PbNd3O6 (space group R-3) / hybrid DFT (HSE06) (remark: 4f moments left out) / net magnetization: 0.00 μB per atom
MgSn2O3 (space group No. 63) / DFT (r2SCAN) / shear modulus: 20 GPa / elastic modulus: 51 GPa